First-principles data

Within PBEsol+D3(BJ), monoclinic AlGaSe3 (Cc) (remark: doubtful: it includes the strain energy of another functional's geometry) is found to have an energy of mixing from Ga2Se3 and Al2Se3 in the I41md structure of 3.285 meV/atom.